{"formula": "amorphous form of Ga₂O₃", "case": "Ga atom (bonded to 5 O; 2.89 Å from the defect) at interstitial H (charge +1; as a hydroxyl; nearest metals Ga at 2.5 Å, Ga at 2.5 Å, Ga at 2.8 Å, Ga at 2.9 Å and Ga at 3.2 Å)", "xc": "r²SCAN", "remark": "such values missed their lab check; a learned potential made the glass; includes a lasting rearrangement of the glass", "⁷¹Ga quadrupolar coupling constant C_Q [MHz]": 16.8, "quadrupole asymmetry parameter η": 0.57}